## polar o-HfO2 co-doped on the cation sublattice with La (12.5%) and Nb (12.5%), zero external stress, one Hf24La4Nb4O64 SQS supercell, one domain, index 1 for the long axis and 3 for the polar axis, pointing along P relative to fluorite
DFT-LDA results
remark: not checked against measurements
elastic stiffness C11: 328 GPa
elastic stiffness C22: 374 GPa
elastic stiffness C33: 316 GPa
elastic stiffness C23: 133 GPa
elastic stiffness C13: 102 GPa
elastic stiffness C12: 146 GPa

## Lu-substituted polar orthorhombic Hf0.5Zr0.5O2 with Lu on 6.25% of cation sites and 1.56% of the O sites vacant to compensate it, (111) thin film under 0% epitaxial strain, equal biaxial, one Hf15Zr15Lu2O63 SQS supercell, single-domain, Cartesian 1 along the longest lattice vector of the polar cell, 3 along +P with fluorite as the zero of polarization
DFT-LDA results
remark: not checked against measurements
elastic stiffness C11: 398 GPa
elastic stiffness C22: 394 GPa
elastic stiffness C33: 387 GPa
elastic stiffness C23: 137 GPa
elastic stiffness C13: 133 GPa
elastic stiffness C12: 167 GPa